First-principles data

| crystal | case | functional | remark | result |
|---|---|---|---|---|
| oxygen vacancy with an added fluorine atom near the interface of orthorhombic Hf0.5Zr0.5O2(100) deposited on amorphous SiO2 | 3.0 Å into the orthorhombic Hf0.5Zr0.5O2 from interface 1 | HISS | one site in one model; a nearby site is lower; a lower state of another sort isn't counted; not checked against measurements | ΔE_r of passivation by F2 gas (ΔE_r < 0 exothermic), E_F = midgap of orthorhombic Hf0.5Zr0.5O2 -4.87 eV; passivation reaction energy (negative if exothermic) from HF, releasing 1/2 H2 (Fermi level at mid-gap of orthorhombic Hf0.5Zr0.5O2) -1.83 eV |
| O vacancy with added 2 F near the interface of nitrided SiO2 on the polar faces of 4H-SiC | 0.9 Å into the amorphous SiO2 from interface 1, the Si face, (0001), of 4H-SiC against nitrided SiO2 | DFT-HSE06 | one site in one model; not checked against measurements | passivation energy E_pass vs. F2 molecules at E_F = E_v + E_g/2 of 4H-SiC (exothermic if negative) -9.19 eV; passivation reaction energy (negative if exothermic) from 2 HF, releasing H2 (Fermi level at mid-gap of 4H-SiC) -3.38 eV |